Calculated properties

Task: estimate the result of a mean-field microkinetic model on r²SCAN+rVV10//rev-vdW-DF2 (worse than guessing on published processes) for thermal ALD of TiSi2 on Si/Ti-terminated C54-TiSi2(131) (axes a < b < c) from Ti(N(CH3)2)3Cp, then SiH3Cl (doses: 10 Pa for 2 s then 100 Pa for 10 s, with 5 s purges) (remark: this model missed its lab check; the precursor already loosens a ligand as it lands; the model has no sink for the precursor's carbon, so any that stays limits growth; saturation is unsure, as dense layers rebuild the surface; no growth of TiSi2, with solid SiC favoured; that may be false, as this functional puts deposition too far uphill).
Answer: net Si GPC at 100 °C 0.00 atoms/nm², net Ti GPC at 100 °C 0.00 atoms/nm², net Si GPC at 200 °C 0.00 atoms/nm², net Ti GPC at 200 °C 0.00 atoms/nm², net Si GPC at 300 °C 0.013 atoms/nm² and net Ti GPC at 300 °C 0.0062 atoms/nm²

Task: estimate the result of a mean-field microkinetic model on RPBE//rev-vdW-DF2 (worse than guessing on published processes) for thermal ALD of TiSi onto the Si-terminated TiSi(210) substrate (b < c < a axis convention) with a Ti(C6H6)2 → Si2Cl6 → H2 cycle (doses: 10 Pa for 2 s then 100 Pa for 10 s then 100 Pa for 10 s, with 5 s purges) (remark: this model missed its lab check; the model has no sink for the precursor's carbon, so any that stays limits growth; some by-products' volatility is assumed; no growth of TiSi; that may be false, as this functional puts deposition too far uphill).
Answer: net Si GPC at 100 °C 0.00 atoms/nm², net Ti GPC at 100 °C 0.00 atoms/nm², net Si GPC at 200 °C 0.00 atoms/nm², net Ti GPC at 200 °C 0.00 atoms/nm², net Si GPC at 300 °C 0.00 atoms/nm² and net Ti GPC at 300 °C 0.00 atoms/nm²

Task: estimate the result of a mean-field microkinetic model on optB88-vdW//rev-vdW-DF2 (worse than guessing on published processes) for thermal ALD, film: Ti5Si3, starting surface: Ti5Si3(0001), mixed Si/Ti termination, pulse sequence: TiF4, Si2H6 (doses: 10 Pa for 2 s then 100 Pa for 10 s, with 5 s purges) (remark: this model missed its lab check; some by-products' volatility is assumed; self-limited growth, off the film's composition).
Answer: net Si GPC at 200 °C 0.32 atoms/nm², net Ti GPC at 200 °C 0.17 atoms/nm², net Si GPC at 300 °C 7.2 atoms/nm² and net Ti GPC at 300 °C 3.6 atoms/nm²